Computed values

Q: What does DFT-r2SCAN give for NaSnF2Cl (space group P2_1/m)?
A: The mean electron effective mass is 0.79 electron masses.

Task: estimate the rSCAN result for PbZnTe2 (space group R3m) (-1% biaxial strain in the (0001) plane).
Answer: mean electron effective mass 0.35 electron masses